[the study of adsorption in HSE06+D4 (starting from r2SCAN+D4's structures)] monoclinic Sc3RhS6 (C2/c, monoclinic), (001) surface plane, slab: large: E_ads(H) from HSE06+D4 = -0.06 eV
[r2SCAN+U] CuMnTeO6 (P42nm): magnetic moment = 0.22 Bohr magnetons per atom
[r2SCAN] trigonal Ti6Hg2O3 (P-3m1, trigonal) (remark: the magnetic order is undecided): magnetic moment = 0.00 Bohr magnetons per atom
[r2SCAN] hexagonal MnCr2N3 (P6322, hexagonal): bulk elastic modulus = 249 GPa